InGa4 (I4/mmm) was studied in r2SCAN meta-GGA, where its Im ε_inter at ħω = 0.5 eV equals 85, its Im ε_inter at ħω = 0.75 eV equals 59, its Im ε_inter at ħω = 1 eV equals 62, its Im ε_inter at ħω = 1.25 eV equals 63, its Im ε_inter at ħω = 1.5 eV equals 58 and its Im ε_inter at ħω = 2 eV equals 45.

Within r2SCAN meta-GGA, MgMn₃C (No. 99) is found to have an elastic tensor component C11 of 199 GPa, an elastic tensor component C12 of 50.5 GPa, an elastic tensor component C13 of 37.8 GPa, an elastic tensor component C33 of 195 GPa, an elastic tensor component C44 of 72.6 GPa and an elastic tensor component C66 of 66.4 GPa.